Simulation summary

PBEsol run on NbLaSr2O6 [No. 87] (remark: doubtful) finished: harmonic average of the effective mass of holes over crystal directions = 2.286 m_e
PBE+U run on ZnGaInO4 [No. 160], ε_biax = +2% in the (0001) plane finished: harmonic average of the effective mass of holes over crystal directions = 1.927 m_e
LDA run on Pb3BrI5 [No. 156] finished: harmonic average of the effective mass of holes over crystal directions = 0.743 m_e, VRH shear modulus G = 7.10 GPa, modulus of elasticity (Hill average) = 18.68 GPa, elastic stiffness coefficient c11 = 28.13 GPa, elastic stiffness coefficient c12 = 12.42 GPa
PBEsol run on CdZnS2 [P-4m2], +2% uniaxial strain along [110] finished: harmonic average of the effective mass of holes over crystal directions = 0.327 m_e, energy difference ΔE with respect to the unstrained lattice = 0.961 meV/atom, axial stress under uniaxial loading (tensile positive) = 0.765 GPa
PBEsol+U run on GeSiO4 [No. 65], at the lattice parameters of SnSiO4 finished: harmonic average of the effective mass of holes over crystal directions = 1.402 m_e
PBEsol run on ZnMg5S5Se [No. 3] finished: harmonic average of the effective mass of holes over crystal directions = 0.582 m_e
PBE run on CaGaSnH [P3m1] (remark: doubtful: the gap is so narrow that the bands may be inverted) finished: harmonic average of the effective mass of holes over crystal directions = 0.073 m_e
revPBE run on Na4K4SiGe3As8 [No. 5], ε_biax = -3.6% in the (001) plane (remark: doubtful) finished: harmonic average of the effective mass of holes over crystal directions = 1.199 m_e
r2SCAN run on Ge2ZrSiO6 [Pmm2], on the lattice of Ge2ZrTiO6 finished: harmonic average of the effective mass of holes over crystal directions = 0.726 m_e
PBEsol run on VNbS5 [No. 31] finished: harmonic average of the effective mass of holes over crystal directions = 1.136 m_e
PBE run on TiHfSr2O6 [No. 25] (remark: doubtful) finished: harmonic average of the effective mass of holes over crystal directions = 1.391 m_e
GLLB-SC run on Mo2TlScO8 [No. 164], uniaxial [0001] strain of +2.4% (remark: doubtful) finished: harmonic average of the effective mass of holes over crystal directions = 1.780 m_e
PBEsol run on GeHf3O8 [C2], +1.12% shear strain between [001] and [010] (remark: doubtful) finished: harmonic average of the effective mass of holes over crystal directions = 1.902 m_e
PBEsol run on AuSbV2O7 [C2], +1.5% biaxial strain in the (001) plane (remark: doubtful) finished: harmonic average of the effective mass of holes over crystal directions = 1.659 m_e
GLLB-SC run on AuYNa2Cl6 [No. 225] finished: harmonic average of the effective mass of holes over crystal directions = 0.870 m_e
PBE run on Al4ScBN6 [No. 156], at the lattice parameters of YAl4BN6 finished: harmonic average of the effective mass of holes over crystal directions = 0.822 m_e
r2SCAN+D3(BJ) run on Na2Rb3Br5 [No. 139], ε_biax = +1.5% in the (001) plane finished: harmonic average of the effective mass of holes over crystal directions = 1.717 m_e, energy difference ΔE with respect to the unstrained lattice = 2.040 meV/atom, average in-plane stress (σ_xx + σ_yy)/2 (tensile > 0) = 0.590 GPa
LDA run on NbTaN2 [No. 44] finished: harmonic average of the effective mass of holes over crystal directions = 0.154 m_e
r2SCAN run on SnSi4Ge5 [I-4], +1.6% uniaxial strain along [001], other dimensions held finished: harmonic average of the effective mass of holes over crystal directions = 0.134 m_e, energy difference ΔE with respect to the unstrained lattice = 2.267 meV/atom, axial stress under uniaxial loading (tensile positive) = 2.139 GPa
LDA run on Zr2Hf2S3Se5 [No. 156], ε_biax = +2% in the (0001) plane (remark: doubtful: the gap is so narrow that the bands may be inverted) finished: harmonic average of the effective mass of holes over crystal directions = 0.495 m_e
PBE run on KYHf2O6 [P4/mmm] (remark: doubtful) finished: harmonic average of the effective mass of holes over crystal directions = 1.259 m_e
PBE+D3(BJ) run on SnCdO2 [No. 129], under 1 GPa finished: harmonic average of the effective mass of holes over crystal directions = 0.768 m_e
PBE run on Al7As2Sb5 [No. 160] finished: harmonic average of the effective mass of holes over crystal directions = 0.173 m_e
LDA run on SnSb2Te4, sheet, +3% in-plane biaxial strain finished: harmonic average of the effective mass of holes over crystal directions = 0.391 m_e, energy difference ΔE with respect to the unstrained lattice = 12.04 meV/atom, mean normal membrane stress (tension positive) = 2.948 N/m
PBEsol run on AlGaSc2O6 [No. 187], ε_biax = -3.6% in the (0001) plane finished: harmonic average of the effective mass of holes over crystal directions = 1.294 m_e, energy difference ΔE with respect to the unstrained lattice = 33.76 meV/atom, average in-plane stress (σ_xx + σ_yy)/2 (tensile > 0) = -14.82 GPa
SCAN run on KAs4O6I [P6/mmm], +1% biaxial strain in the (0001) plane finished: harmonic average of the effective mass of holes over crystal directions = 1.132 m_e
r2SCAN+rVV10 run on hexagonal HgO finished: harmonic average of the effective mass of holes over crystal directions = 1.560 m_e
AM05 run on Zn3MgSe2Te2 [No. 156], ε_biax = +2.4% in the (0001) plane finished: harmonic average of the effective mass of holes over crystal directions = 0.340 m_e, energy difference ΔE with respect to the unstrained lattice = 8.540 meV/atom, average in-plane stress (σ_xx + σ_yy)/2 (tensile > 0) = 2.050 GPa
r2SCAN run on Al5P2As2Sb [No. 44] (remark: doubtful) finished: harmonic average of the effective mass of holes over crystal directions = 0.405 m_e
GLLB-SC run on hexagonal Rb3Sb (remark: doubtful) finished: harmonic average of the effective mass of holes over crystal directions = 1.726 m_e
PBE run on HfZr2TiO8 [P-4m2] (remark: doubtful) finished: harmonic average of the effective mass of holes over crystal directions = 1.614 m_e
PBEsol run on Ti2Sc2O7 [No. 12], uniaxial [100] strain of +1.5% (remark: doubtful) finished: harmonic average of the effective mass of holes over crystal directions = 1.412 m_e